Task: estimate the Boltzmann equation in r2SCAN result for K2SrBeI4Br2 in C2/c.
Answer: mean width of the phonons, as a share of their frequency, at 300 K by the Boltzmann equation in r2SCAN 17.34 %

Q: What does Boltzmann equation in r2SCAN give for MnGeO4 in Pmn21?
A: The mean width of the phonons, as a share of their frequency, at 300 K by the Boltzmann equation in r2SCAN is 0.78 %.

Task: estimate the Boltzmann equation in r2SCAN result for cerium oxyselenide in P-3m1 (temperature: 300).
Answer: mean width of the phonons, as a share of their frequency, at 300 K by the Boltzmann equation in r2SCAN 2.10 % and share of the lattice thermal conductivity that is tunnelling between modes at 300 K by the Boltzmann equation in r2SCAN 1.67 %

Q: What does Boltzmann equation in r2SCAN give for PbBiCuTeSe2 in Pnma (temperature: 300)?
A: The mean width of the phonons, as a share of their frequency, at 300 K by the Boltzmann equation in r2SCAN is 12.38 %.

Q: What does Boltzmann equation in r2SCAN give for skutterudite cobalt triantimonide?
A: The mean width of the phonons, as a share of their frequency, at 300 K by the Boltzmann equation in r2SCAN is 0.40 %.

Q: What does Boltzmann equation in r2SCAN give for GdZr2Ni2RuSb3 in P3m1 (temperature: 300)?
A: The mean width of the phonons, as a share of their frequency, at 300 K by the Boltzmann equation in r2SCAN is 0.64 % and the share of the lattice thermal conductivity that is tunnelling between modes at 300 K by the Boltzmann equation in r2SCAN is 2.01 %.

Q: What does Boltzmann equation in r2SCAN give for TlAg2InO4 (thallium silver indium oxide) in P-3m1 (temperature: 300, grain: 50)?
A: The mean width of the phonons, as a share of their frequency, at 300 K by the Boltzmann equation in r2SCAN is 2.45 % and the share of the lattice thermal conductivity that is tunnelling between modes at 300 K by the Boltzmann equation in r2SCAN is 1.93 %.

Q: What does Boltzmann equation in r2SCAN+rVV10 give for Cs6RbNaPb8 intermetallic in Pa-3 (temperature: 300)?
A: The mean width of the phonons, as a share of their frequency, at 300 K by the Boltzmann equation in r2SCAN is 11.00 %.

Q: What does Boltzmann equation in r2SCAN+rVV10 give for AgHg2GaSe4 (silver mercury gallium selenide) in I-42m (temperature: 300)?
A: The mean width of the phonons, as a share of their frequency, at 300 K by the Boltzmann equation in r2SCAN is 12.23 %.

Q: What does Boltzmann equation in r2SCAN+rVV10 give for cinnabar-type mercury(II) telluride (temperature: 300)?
A: The mean width of the phonons, as a share of their frequency, at 300 K by the Boltzmann equation in r2SCAN is 9.20 %.

Task: estimate the Boltzmann equation in r2SCAN result for potassium tetraoxorhenate(VII) in I41/amd (temperature: 300).
Answer: mean width of the phonons, as a share of their frequency, at 300 K by the Boltzmann equation in r2SCAN 40.78 %

Task: estimate the Boltzmann equation in r2SCAN+rVV10 result for Zn2CoS3 (zinc cobalt sulfide) in I-4m2 (temperature: 300).
Answer: mean width of the phonons, as a share of their frequency, at 300 K by the Boltzmann equation in r2SCAN 1.27 % and share of the lattice thermal conductivity that is tunnelling between modes at 300 K by the Boltzmann equation in r2SCAN 0.39 %

Q: What does Boltzmann equation in r2SCAN+rVV10 give for Tl3SbS3 in R3m (temperature: 300)?
A: The mean width of the phonons, as a share of their frequency, at 300 K by the Boltzmann equation in r2SCAN is 8.60 %.

Q: What does Boltzmann equation in r2SCAN give for Zn13Sb8As2 in C2 (temperature: 300)?
A: The mean width of the phonons, as a share of their frequency, at 300 K by the Boltzmann equation in r2SCAN is 9.41 %.

Task: estimate the Boltzmann equation in r2SCAN result for Rb2WO2F4 in Ama2 (temperature: 300).
Answer: mean width of the phonons, as a share of their frequency, at 300 K by the Boltzmann equation in r2SCAN 10.10 %

Task: estimate the Boltzmann equation in r2SCAN+rVV10 result for Pt7I2Br12 in Cmce (temperature: 300).
Answer: mean width of the phonons, as a share of their frequency, at 300 K by the Boltzmann equation in r2SCAN 2.41 % and share of the lattice thermal conductivity that is tunnelling between modes at 300 K by the Boltzmann equation in r2SCAN 17.59 %

Q: What does Boltzmann equation in r2SCAN give for NdGd3Ge4O14 in R-3m (temperature: 300)?
A: The mean width of the phonons, as a share of their frequency, at 300 K by the Boltzmann equation in r2SCAN is 2.46 % and the share of the lattice thermal conductivity that is tunnelling between modes at 300 K by the Boltzmann equation in r2SCAN is 13.66 %.

Task: estimate the Boltzmann equation in r2SCAN result for YTaRu4SnGe in P4/mmm (temperature: 300).
Answer: mean width of the phonons, as a share of their frequency, at 300 K by the Boltzmann equation in r2SCAN 0.44 % and share of the lattice thermal conductivity that is tunnelling between modes at 300 K by the Boltzmann equation in r2SCAN 1.35 %

Q: What does Boltzmann equation in r2SCAN+rVV10 give for Tb4FeCr3O12 in P-1 (temperature: 300)?
A: The mean width of the phonons, as a share of their frequency, at 300 K by the Boltzmann equation in r2SCAN is 1.68 % and the share of the lattice thermal conductivity that is tunnelling between modes at 300 K by the Boltzmann equation in r2SCAN is 5.29 %.

Task: estimate the Boltzmann equation in r2SCAN result for YTcB2 (yttrium technetium boride) in Pnma (temperature: 300).
Answer: mean width of the phonons, as a share of their frequency, at 300 K by the Boltzmann equation in r2SCAN 0.49 % and share of the lattice thermal conductivity that is tunnelling between modes at 300 K by the Boltzmann equation in r2SCAN 0.42 %

Task: estimate the Boltzmann equation in r2SCAN+rVV10 result for BeAlB in F-43m (temperature: 300, grain: 20).
Answer: mean width of the phonons, as a share of their frequency, at 300 K by the Boltzmann equation in r2SCAN 1.37 % and share of the lattice thermal conductivity that is tunnelling between modes at 300 K by the Boltzmann equation in r2SCAN 1.31 %

Q: What does Boltzmann equation in r2SCAN give for LiAlW2Si3N8 in Pm (temperature: 300)?
A: The mean width of the phonons, as a share of their frequency, at 300 K by the Boltzmann equation in r2SCAN is 0.36 % and the share of the lattice thermal conductivity that is tunnelling between modes at 300 K by the Boltzmann equation in r2SCAN is 0.19 %.

Task: estimate the Boltzmann equation in r2SCAN+rVV10 result for Cd2AuInTe4 (cadmium gold indium telluride) in I-42m (temperature: 300).
Answer: mean width of the phonons, as a share of their frequency, at 300 K by the Boltzmann equation in r2SCAN 8.68 %

Q: What does Boltzmann equation in r2SCAN+rVV10 give for Be2MnTe3 (beryllium manganese telluride) in Imm2 (temperature: 300)?
A: The mean width of the phonons, as a share of their frequency, at 300 K by the Boltzmann equation in r2SCAN is 0.64 % and the share of the lattice thermal conductivity that is tunnelling between modes at 300 K by the Boltzmann equation in r2SCAN is 0.51 %.

Task: estimate the Boltzmann equation in r2SCAN result for HgCd5O6 (mercury cadmium oxide) in C2/m.
Answer: mean width of the phonons, as a share of their frequency, at 300 K by the Boltzmann equation in r2SCAN 7.66 %

Task: estimate the Boltzmann equation in r2SCAN result for AlMo(BO3)2 in R-3 (temperature: 300).
Answer: mean width of the phonons, as a share of their frequency, at 300 K by the Boltzmann equation in r2SCAN 0.61 % and share of the lattice thermal conductivity that is tunnelling between modes at 300 K by the Boltzmann equation in r2SCAN 0.90 %

Task: estimate the Boltzmann equation in r2SCAN+rVV10 result for CuBeAuSnTe4 in I-4 (temperature: 300).
Answer: mean width of the phonons, as a share of their frequency, at 300 K by the Boltzmann equation in r2SCAN 3.41 % and share of the lattice thermal conductivity that is tunnelling between modes at 300 K by the Boltzmann equation in r2SCAN 4.48 %

Q: What does Boltzmann equation in r2SCAN give for Ag2AuSn5P6 (silver gold tin phosphide) in I-42m (temperature: 300)?
A: The mean width of the phonons, as a share of their frequency, at 300 K by the Boltzmann equation in r2SCAN is 6.15 % and the share of the lattice thermal conductivity that is tunnelling between modes at 300 K by the Boltzmann equation in r2SCAN is 44.49 %.

Task: estimate the Boltzmann equation in r2SCAN result for Gd3LuGe4O14 in R-3m (temperature: 300).
Answer: mean width of the phonons, as a share of their frequency, at 300 K by the Boltzmann equation in r2SCAN 2.86 % and share of the lattice thermal conductivity that is tunnelling between modes at 300 K by the Boltzmann equation in r2SCAN 15.92 %

Q: What does Boltzmann equation in r2SCAN+rVV10 give for CsTlAg2Mn6Te8 in Pmc21 (temperature: 300)?
A: The mean width of the phonons, as a share of their frequency, at 300 K by the Boltzmann equation in r2SCAN is 4.67 % and the share of the lattice thermal conductivity that is tunnelling between modes at 300 K by the Boltzmann equation in r2SCAN is 30.07 %.

Q: What does Boltzmann equation in r2SCAN+rVV10 give for PbBi2Te4 in R-3m (temperature: 300)?
A: The mean width of the phonons, as a share of their frequency, at 300 K by the Boltzmann equation in r2SCAN is 2.53 % and the share of the lattice thermal conductivity that is tunnelling between modes at 300 K by the Boltzmann equation in r2SCAN is 8.68 %.

Task: estimate the Boltzmann equation in r2SCAN result for LiSc2F7 (lithium scandium fluoride) in I-4m2 (temperature: 300, grain: 20).
Answer: mean width of the phonons, as a share of their frequency, at 300 K by the Boltzmann equation in r2SCAN 17.68 %